DFT results

Compound & Functional & Remark & n-type Schottky barrier [eV] & p-type Schottky barrier [eV] \\
\hline
Pm-3m ScPd3(110) on Fd-3m MgAl2O4(110) & r2SCAN+rVV10 with HSE06 band edges & this method failed a lab check: a barrier's change between two metals on one substrate & 3.06 & 4.21 \\